Compound, Symmetry, System, Functional, Remark, Result
indium arsenide, F-43m, "C substituting for As at the (111) coherent twin boundary, rotational twin, charge state -1", PBEsol on r2SCAN geometries, not checked against measurements, "dopant segregation energy at the site closest to the fault plane, taken from the side of the polar fault with the lower dopant energy, negative values meaning segregation is favored 0.027 eV; dopant segregation energy at the most favorable site near the fault, taken from the side of the polar fault with the lower dopant energy, negative values meaning segregation is favored 0.011 eV"
a-SiO2 with an OH site density of 4.1 sites/nm², -, "reaction O-H* + HfCp2Cl2 → O-Hf(C5H5)Cl2* + CpH (HfCp2Cl2 = dichlorobis(cyclopentadienyl)hafnium), 1.45 nm² surface unit cell", HSE06-D3(BJ)//r2SCAN+rVV10, r2SCAN+rVV10 missed its lab check on barriers; a higher saddle may lie on the way; one patch of a glass that a learned potential made; the slab has a lower form, saddle-point energy relative to the isolated reactants 0.12 eV
Ru(C6H6)(chd) adsorbed on Ru(10-11), -, "chd: 1,3-cyclohexadiene", rev-vdW-DF2, -, "ΔE_ZPE,ads -0.06 eV; total net Bader charge summed over the adsorbate atoms -0.10 e; ΔWF on adsorption, 1.59 nm² per adsorbate -1.15 eV; highest unscaled harmonic adsorbate frequency ω_max 3078 cm-1"
Al(CH3)2Cl_ads on molybdenum (110), -, -, RPBE//rev-vdW-DF2, "the same calculation in rev-vdW-DF2 missed its lab check; some starts fell apart, so it may be short-lived", "chemisorption or physisorption energy (negative if bound) -0.79 eV; formation energy referenced to solid Al and gas-phase CH4, HCl and H2 -0.54 eV"
surface-bound SiFI on silicon-terminated NbSi2(10-12), -, -, rev-vdW-DF2, "some starts fell apart, so it may be short-lived", "total net Bader charge summed over the adsorbate atoms -0.26 e; ΔWF on adsorption, 1.53 nm² per adsorbate -0.08 eV; highest unscaled harmonic adsorbate frequency ω_max 823 cm-1"
atomic Sc adsorbed on Al/Sc-terminated Al3Sc(111) precovered with 10.3 N per nm², -, 1.16 nm² surface supercell, optB88-vdW//rev-vdW-DF2, the same calculation in rev-vdW-DF2 missed its lab check on clean surfaces; the surface itself rearranges; may include a further rebuilding of the surface, formation energy relative to Sc(s) -1.68 eV; change in E_ads with respect to the pristine surface (positive = less strongly bound) -2.13 eV
gas-phase dissociative ionization e⁻ + GaH2(OtBu) → GaH2⁺ + OtBu + 2 e⁻, -, -, r2SCAN-D4//ωB97X-D3(BJ), not checked against measurements, "E_th (thermochemical, 0 K) 11.04 eV"
"hydroxylated bixbyite In2O3(111), with 3.4 bridging OH per nm², after replacing 0.6 OH per nm² by Br", -, 1.78 nm² cell, HSE06//r2SCAN+rVV10, -, "ΔV_vac relative to the unmodified surface, referenced to the bulk-like potential in the slab interior 0.38 eV"
β-silicon nitride, -, "Si_i, charge -2, atom: N with 3 Si at 1.67 to 1.79 Å, 2.9 Å from the defect", PBEsol ΔSCF on r2SCAN geometries, such values missed their lab check, N 1s BE shift referenced to the same crystallographic site in the pristine host -2.14 eV; N 1s core-level shift with respect to the site-averaged pristine bulk value -2.04 eV
gaseous TiCl(NH3), -, name: amminechlorotitanium, PBE0-D3(BJ)//ωB97X-D3(BJ), a ground state's spin is unsure, doublet–quartet electronic energy gap (E_D − E_Q) 0.33 eV
an isolated pair of neutral Zn and Cs atoms, -, "lowest electronic state found, classical scattering by the repulsive part of the potential, by centre-of-mass energy", scalar-relativistic Hartree-Fock, not checked against measurements, σ_MT(E = 100 eV) 4.76 Å²; σ_MT(E = 300 eV) 2.94 Å²; σ_MT(E = 1000 eV) 1.64 Å²; σ_MT(E = 3000 eV) 0.862 Å²
the aqueous cleavage of the P-O bond of PO(OH)2-OSi(OH)3 (a cluster model of phosphosilicate glass) by HF with H3O⁺, -, "3 further explicit waters, etchant at 1 mol/L, its parts already together, an alternative to the lowest path found, associative path", ωB97M-V/SMD//B3LYP-D4, this method missed its lab check, "ΔG‡(25 °C, largest rise from reactants or any earlier minimum) 98.8 kJ mol⁻¹"
bare TiN(100), -, "bis(tert-butylimido)bis(dimethylamido)molybdenum adsorbed on a full inhibitor layer of butylphosphonic acid (bound by BuPO3H2 → PC4H10O3* + ½ H2; 5.6 per nm²), less one molecule per cell,, 1.78 nm² cell", r2SCAN+rVV10, not checked against measurements, ΔE_ads for the molecularly adsorbed state (negative = stable) -0.71 eV
one N atom replacing one O atom in amorphous In-Zn oxide (In:Zn atomic ratio 2:1), -, "O site initially coordinated by four In (2.10, 2.18, 2.26, 2.26 Å), Fermi level at the CBM, chemical potentials from ½N2 and ½O2", HISS, "a learned potential made the glass; not checked against measurements, and a related check on crystals missed; a single hole may be bound too weakly; one site in one model", E_f (q = 0) 5.03 eV
amorphous InGaZnO4 (cooled at 3 K/ps), -, "O atom (bonded to 1 In, 1 Ga and 1 Zn; 3.74 Å from the defect) at interstitial H (charge -1; as a hydroxyl; nearest metals In at 2.5 Å, In at 2.5 Å, In at 2.7 Å, Zn at 2.8 Å and Zn at 2.8 Å)", LAK on r2SCAN geometries, "such values missed their lab check; a learned potential made the glass; it may ionize in a larger cell; metals trap two of the electrons, and in HSE06 such forms are almost never as stable as charge +1; includes a lasting rearrangement of the glass", ¹⁷O QCC (C_Q) 5.18 MHz
Al(N(CH3)2)I2* → AlI2* + N(CH3)2* on the Al-terminated Al3Ti(110) surface, -, -, harmonic transition-state theory on r2SCAN+rVV10//rev-vdW-DF2, the same calculation in rev-vdW-DF2 missed its lab check on barriers, "log10 k_f(200 °C) in s⁻¹ 4.1; log10 k_f(300 °C) in s⁻¹ 5.7; log10 k_f(400 °C) in s⁻¹ 6.9; log10 of the reverse rate coefficient in s⁻¹ per surface site at 300 °C, for unit coverages of the reacting species 7.0; log10 γ at 300 °C, γ = reaction probability per gas-surface collision 0.0"